Computed values

Q: What does r2SCAN with semicore states give for an O atom (bonded to 2 Ga and 1 Zn at 1.83 to 1.95 Å) in low-density a-InGaZnO$_{4}$ model with ρ = 5.24 g·cm⁻³ (defect-free, melt-quenched sample 4) (remark: such values missed their lab check; a learned potential made the glass)?
A: The ¹⁷O C_Q is 5.38 MHz.